Calculated properties

a-Ge23Te38Se39 (at.%) was studied in r2SCAN+rVV10 (remark: a learned potential made the glass; this method failed its lab check; its conductivities tend to be low), where its 600 K thermal conductivity by the Allen-Feldman (AF) method equals 0.132 W m⁻¹ K⁻¹.

Within r2SCAN+rVV10, amorphous Ta78Ti17Si5 oxide (remark: a learned potential made the glass; this method failed its lab check; its conductivities tend to be low) is found to have a 600 K thermal conductivity by the Allen-Feldman (AF) method of 0.830 W m⁻¹ K⁻¹.

Within r2SCAN+rVV10, a-Sb26Se74 (at.%) (remark: a learned potential made the glass; this method failed its lab check; its conductivities tend to be low) is found to have a 100 K thermal conductivity by the Allen-Feldman (AF) method of 0.142 W m⁻¹ K⁻¹, a 150 K thermal conductivity by the Allen-Feldman (AF) method of 0.149 W m⁻¹ K⁻¹, a 200 K thermal conductivity by the Allen-Feldman (AF) method of 0.152 W m⁻¹ K⁻¹, a 250 K thermal conductivity by the Allen-Feldman (AF) method of 0.153 W m⁻¹ K⁻¹, a 400 K thermal conductivity by the Allen-Feldman (AF) method of 0.155 W m⁻¹ K⁻¹ and a 500 K thermal conductivity by the Allen-Feldman (AF) method of 0.155 W m⁻¹ K⁻¹.

Within r2SCAN+rVV10, a-As14Te74Se12 (at.%) (remark: a learned potential made the glass; this method failed its lab check; its conductivities tend to be low) is found to have a 600 K thermal conductivity by the Allen-Feldman (AF) method of 0.140 W m⁻¹ K⁻¹.

Within r2SCAN+rVV10, a-SnO2–HfO2–Al2O3 (62.6 mol% SnO2, 25.7 mol% HfO2, 11.7 mol% Al2O3) (remark: a learned potential made the glass; this method failed its lab check; its conductivities tend to be low) is found to have a 600 K thermal conductivity by the Allen-Feldman (AF) method of 0.938 W m⁻¹ K⁻¹.

Within r2SCAN+rVV10, a-Al2O3–HfO2 (48.1 mol% Al2O3, 51.9 mol% HfO2) (remark: a learned potential made the glass; this method failed its lab check; its conductivities tend to be low) is found to have a 100 K thermal conductivity by the Allen-Feldman (AF) method of 0.388 W m⁻¹ K⁻¹, a 150 K thermal conductivity by the Allen-Feldman (AF) method of 0.593 W m⁻¹ K⁻¹, a 200 K thermal conductivity by the Allen-Feldman (AF) method of 0.759 W m⁻¹ K⁻¹, a 250 K thermal conductivity by the Allen-Feldman (AF) method of 0.885 W m⁻¹ K⁻¹, a 400 K thermal conductivity by the Allen-Feldman (AF) method of 1.10 W m⁻¹ K⁻¹ and a 500 K thermal conductivity by the Allen-Feldman (AF) method of 1.17 W m⁻¹ K⁻¹.

amorphous In52Ga48 oxide was studied in r2SCAN+rVV10 (remark: a learned potential made the glass; this method failed its lab check; its conductivities tend to be low), where its 100 K thermal conductivity by the Allen-Feldman (AF) method equals 0.445 W m⁻¹ K⁻¹, its 150 K thermal conductivity by the Allen-Feldman (AF) method equals 0.585 W m⁻¹ K⁻¹, its 200 K thermal conductivity by the Allen-Feldman (AF) method equals 0.680 W m⁻¹ K⁻¹, its 250 K thermal conductivity by the Allen-Feldman (AF) method equals 0.745 W m⁻¹ K⁻¹, its 400 K thermal conductivity by the Allen-Feldman (AF) method equals 0.846 W m⁻¹ K⁻¹ and its 500 K thermal conductivity by the Allen-Feldman (AF) method equals 0.877 W m⁻¹ K⁻¹.

Within r2SCAN+rVV10, a-H37N8Si55 (2.264 g/cc) (remark: a learned potential made the glass; this method failed its lab check; its conductivities tend to be low) is found to have a 600 K thermal conductivity by the Allen-Feldman (AF) method of 0.673 W m⁻¹ K⁻¹.

Within r2SCAN+rVV10, amorphous Sn69In19Ga12 oxide (remark: a learned potential made the glass; this method failed its lab check; its conductivities tend to be low) is found to have a 100 K thermal conductivity by the Allen-Feldman (AF) method of 0.431 W m⁻¹ K⁻¹, a 150 K thermal conductivity by the Allen-Feldman (AF) method of 0.578 W m⁻¹ K⁻¹, a 200 K thermal conductivity by the Allen-Feldman (AF) method of 0.681 W m⁻¹ K⁻¹, a 250 K thermal conductivity by the Allen-Feldman (AF) method of 0.753 W m⁻¹ K⁻¹, a 400 K thermal conductivity by the Allen-Feldman (AF) method of 0.867 W m⁻¹ K⁻¹ and a 500 K thermal conductivity by the Allen-Feldman (AF) method of 0.901 W m⁻¹ K⁻¹.

a-H49Si51 (1.760 g/cc) was studied in r2SCAN+rVV10 (remark: a learned potential made the glass; this method failed its lab check; its conductivities tend to be low), where its 600 K thermal conductivity by the Allen-Feldman (AF) method equals 0.498 W m⁻¹ K⁻¹.

a-Ge16As44P7Se33 (at.%) was studied in r2SCAN+rVV10 (remark: a learned potential made the glass; this method failed its lab check; its conductivities tend to be low), where its 600 K thermal conductivity by the Allen-Feldman (AF) method equals 0.165 W m⁻¹ K⁻¹.

Within r2SCAN+rVV10, a-Ga2O3-In2O3-ZnO (molar ratio 31.2:25:43.8) (remark: a learned potential made the glass; this method failed its lab check; its conductivities tend to be low) is found to have a 100 K thermal conductivity by the Allen-Feldman (AF) method of 0.442 W m⁻¹ K⁻¹, a 150 K thermal conductivity by the Allen-Feldman (AF) method of 0.570 W m⁻¹ K⁻¹, a 200 K thermal conductivity by the Allen-Feldman (AF) method of 0.655 W m⁻¹ K⁻¹, a 250 K thermal conductivity by the Allen-Feldman (AF) method of 0.712 W m⁻¹ K⁻¹, a 400 K thermal conductivity by the Allen-Feldman (AF) method of 0.800 W m⁻¹ K⁻¹ and a 500 K thermal conductivity by the Allen-Feldman (AF) method of 0.827 W m⁻¹ K⁻¹.

a-Ta2O5–HfO2–GeO2–SiO2 (44.9 mol% Ta2O5, 24.6 mol% HfO2, 15.9 mol% GeO2, 14.5 mol% SiO2) was studied in r2SCAN+rVV10 (remark: a learned potential made the glass; this method failed its lab check; its conductivities tend to be low), where its 600 K thermal conductivity by the Allen-Feldman (AF) method equals 0.747 W m⁻¹ K⁻¹.

amorphous SnO2 was studied in r2SCAN+rVV10 (remark: a learned potential made the glass; this method failed its lab check; its conductivities tend to be low), where its 100 K thermal conductivity by the Allen-Feldman (AF) method equals 0.420 W m⁻¹ K⁻¹, its 150 K thermal conductivity by the Allen-Feldman (AF) method equals 0.560 W m⁻¹ K⁻¹, its 200 K thermal conductivity by the Allen-Feldman (AF) method equals 0.660 W m⁻¹ K⁻¹, its 250 K thermal conductivity by the Allen-Feldman (AF) method equals 0.730 W m⁻¹ K⁻¹, its 400 K thermal conductivity by the Allen-Feldman (AF) method equals 0.841 W m⁻¹ K⁻¹ and its 500 K thermal conductivity by the Allen-Feldman (AF) method equals 0.875 W m⁻¹ K⁻¹.

a-Hf0.58La0.28Si0.08Ba0.06O1.45N0.24 was studied in r2SCAN+rVV10 (remark: a learned potential made the glass; this method failed its lab check; its conductivities tend to be low), where its 600 K thermal conductivity by the Allen-Feldman (AF) method equals 0.798 W m⁻¹ K⁻¹.

Within r2SCAN+rVV10, a-Si0.56Al0.35Zr0.09O1.03N0.53 (remark: a learned potential made the glass; this method failed its lab check; its conductivities tend to be low) is found to have a 600 K thermal conductivity by the Allen-Feldman (AF) method of 1.34 W m⁻¹ K⁻¹.

amorphous La58Zr42 oxide was studied in r2SCAN+rVV10 (remark: a learned potential made the glass; this method failed its lab check; its conductivities tend to be low), where its 100 K thermal conductivity by the Allen-Feldman (AF) method equals 0.421 W m⁻¹ K⁻¹, its 150 K thermal conductivity by the Allen-Feldman (AF) method equals 0.565 W m⁻¹ K⁻¹, its 200 K thermal conductivity by the Allen-Feldman (AF) method equals 0.662 W m⁻¹ K⁻¹, its 250 K thermal conductivity by the Allen-Feldman (AF) method equals 0.727 W m⁻¹ K⁻¹, its 400 K thermal conductivity by the Allen-Feldman (AF) method equals 0.822 W m⁻¹ K⁻¹ and its 500 K thermal conductivity by the Allen-Feldman (AF) method equals 0.850 W m⁻¹ K⁻¹.

Within r2SCAN+rVV10, amorphous Si86N14 at 2.344 g/cm³ (remark: a learned potential made the glass; this method failed its lab check; its conductivities tend to be low) is found to have a 600 K thermal conductivity by the Allen-Feldman (AF) method of 0.830 W m⁻¹ K⁻¹.

a-Sb19Se47S34 (at.%) was studied in r2SCAN+rVV10 (remark: a learned potential made the glass; this method failed its lab check; its conductivities tend to be low), where its 100 K thermal conductivity by the Allen-Feldman (AF) method equals 0.129 W m⁻¹ K⁻¹, its 150 K thermal conductivity by the Allen-Feldman (AF) method equals 0.135 W m⁻¹ K⁻¹, its 200 K thermal conductivity by the Allen-Feldman (AF) method equals 0.138 W m⁻¹ K⁻¹, its 250 K thermal conductivity by the Allen-Feldman (AF) method equals 0.139 W m⁻¹ K⁻¹, its 400 K thermal conductivity by the Allen-Feldman (AF) method equals 0.141 W m⁻¹ K⁻¹ and its 500 K thermal conductivity by the Allen-Feldman (AF) method equals 0.141 W m⁻¹ K⁻¹.

a-In2O3–SiO2–ZnO (78.6 mol% In2O3, 10.7 mol% SiO2, 10.7 mol% ZnO) was studied in r2SCAN+rVV10 (remark: a learned potential made the glass; this method failed its lab check; its conductivities tend to be low), where its 600 K thermal conductivity by the Allen-Feldman (AF) method equals 0.850 W m⁻¹ K⁻¹.

a-Si0.93Al0.07O0.59N0.92 was studied in r2SCAN+rVV10 (remark: a learned potential made the glass; this method failed its lab check; its conductivities tend to be low), where its 600 K thermal conductivity by the Allen-Feldman (AF) method equals 1.57 W m⁻¹ K⁻¹.

Within r2SCAN+rVV10, a-C64H36 (2.627 g/cc) (remark: a learned potential made the glass; the glass is under strong stress; this method failed its lab check; its conductivities tend to be low) is found to have a 600 K thermal conductivity by the Allen-Feldman (AF) method of 2.56 W m⁻¹ K⁻¹.

Within r2SCAN+rVV10, a-ZnO–SiO2–Ga2O3 (59.5 mol% ZnO, 32.4 mol% SiO2, 8.1 mol% Ga2O3) (remark: a learned potential made the glass; this method failed its lab check; its conductivities tend to be low) is found to have a 100 K thermal conductivity by the Allen-Feldman (AF) method of 0.412 W m⁻¹ K⁻¹, a 150 K thermal conductivity by the Allen-Feldman (AF) method of 0.524 W m⁻¹ K⁻¹, a 200 K thermal conductivity by the Allen-Feldman (AF) method of 0.596 W m⁻¹ K⁻¹, a 250 K thermal conductivity by the Allen-Feldman (AF) method of 0.644 W m⁻¹ K⁻¹, a 400 K thermal conductivity by the Allen-Feldman (AF) method of 0.724 W m⁻¹ K⁻¹ and a 500 K thermal conductivity by the Allen-Feldman (AF) method of 0.751 W m⁻¹ K⁻¹.

amorphous Si70Y30 oxynitride with 31% N was studied in r2SCAN+rVV10 (remark: a learned potential made the glass; this method failed its lab check; its conductivities tend to be low), where its 600 K thermal conductivity by the Allen-Feldman (AF) method equals 1.01 W m⁻¹ K⁻¹.